Calculated properties

We ran DFT (r2SCAN) on Rb<sub>2</sub>KSbF<sub>6</sub> [R3] and found that its in-plane electron effective mass m*<sub>ab</sub> is 3.4 m0 and its electron effective mass along [001] is 1.7 m0.
We ran DFT (r2SCAN) on RhCu<sub>6</sub>Au [P4/mmm] and found that its interband contribution to ε<sub>2</sub> at 0.5 eV is 73, its interband contribution to ε<sub>2</sub> at 0.75 eV is 41, its interband contribution to ε<sub>2</sub> at 1 eV is 32, its interband contribution to ε<sub>2</sub> at 1.25 eV is 40, its interband contribution to ε<sub>2</sub> at 1.5 eV is 29 and its interband contribution to ε<sub>2</sub> at 2 eV is 19.
When PdNpBr<sub>6</sub> [C2/m] is calculated with hybrid DFT (HSE06), the calculated lowest direct bandgap is 2.19 eV.
When C<sub>8</sub>H<sub>12</sub>N<sub>6</sub>O<sub>6</sub> [P2<sub>1</sub>/c] is calculated with r²SCAN+rVV10, the electron effective mass along a is 1.8 m0 and the out-of-plane (⊥ ab) electron effective mass m* is 27 m0.
We ran r²SCAN+rVV10 on La<sub>4</sub>GeBiSe<sub>2</sub> [P2/m] and found that its orbital-resolved DOS at E<sub>F</sub> for La 5d (eV⁻¹ per La atom) is 0.43, its orbital-resolved DOS at E<sub>F</sub> for La 4f (eV⁻¹ per La atom) is 0.068, its orbital-resolved DOS at E<sub>F</sub> for Ge 4s (eV⁻¹ per Ge atom) is 0.001, its orbital-resolved DOS at E<sub>F</sub> for Ge 4p (eV⁻¹ per Ge atom) is 0.12, its orbital-resolved DOS at E<sub>F</sub> for Bi 6s (eV⁻¹ per Bi atom) is 0.001 and its orbital-resolved DOS at E<sub>F</sub> for Bi 6p (eV⁻¹ per Bi atom) is 0.083.
When BaV8O16 [P-1] is calculated with r²SCAN+U, the 5p orbital population per Ba atom (occupied states) is 5.9, the DOS-weighted average of E − E<sub>VBM</sub> over occupied Ba 5p states is -12.49 eV, the 3d orbital population per V atom (occupied states) is 2.9, the DOS-weighted average of E − E<sub>VBM</sub> over occupied V 3d states is -3.78 eV, the 2p orbital population per O atom (occupied states) is 4.9 and the DOS-weighted average of E − E<sub>VBM</sub> over occupied O 2p states is -4.49 eV.
When Bi<sub>4</sub>FeAl<sub>7</sub>O<sub>18</sub> [P2] is calculated with hybrid DFT (HSE06), the maximum absolute site-projected moment within Fe spheres is 4.01 μB and the maximum absolute site-projected moment within O spheres is 0.11 μB.
When Cu2TeS [P-4m2] is calculated with DFT (r2SCAN), the average Bader charge of Cu is 0.43 e, the average Bader charge of Te is -0.10 e and the average Bader charge of S is -0.76 e.